First-principles data

formula	system	functional	remark	BE of occupied level 7 (levels counted from the highest, degeneracies grouped) [eV]	BE of occupied level 8 (levels counted from the highest, degeneracies grouped) [eV]	BE of occupied level 9 (levels counted from the highest, degeneracies grouped) [eV]	BE of occupied level 10 (levels counted from the highest, degeneracies grouped) [eV]	BE of occupied level 11 (levels counted from the highest, degeneracies grouped) [eV]	BE of occupied level 12 (levels counted from the highest, degeneracies grouped) [eV]
gaseous Co(OAc)2	name: bis(acetato)cobalt	G0W0@ωB97X-D3(BJ)//ωB97X-D3(BJ)	not checked against measurements	12.1	12.7	13.1	13.4	13.5	14.1